| compound | space group | case | method | remark | result |
|---|---|---|---|---|---|
| monoclinic ZrO2 | P21/c | Cl on O's site next to a vacancy of O | DFT (r2SCAN) | - | metastable (4+/3+) transition level above the valence band -0.55 eV |
| cubic Y2O3 | - | pair made of a F atom occupying an O lattice site and an Y-site vacancy (F_O–V_Y) | DFT (r2SCAN) | the host may rearrange around F_O–v_Y(+1) | metastable (+/0) donor level above the valence band 1.01 eV |
| HfO2 | Pca21 | Sr on Hf's site next to interstitial H | hybrid DFT (HSE06) | the host may rearrange around Sr_Hf–H_i(+1) | metastable (+/0) donor level above the valence band 1.10 eV; metastable (+/0) donor level below the conduction band 4.98 eV |
| HfZrO4 | Pc | pair made of a Mg atom occupying a Hf lattice site and a Si atom occupying a Hf lattice site (Mg_Hf–Si_Hf), ordered alloy structure | DFT (r2SCAN) | - | metastable (-/2-) double acceptor level above the valence band 0.64 eV; metastable (2-/3-) triple acceptor level above the valence band 4.43 eV |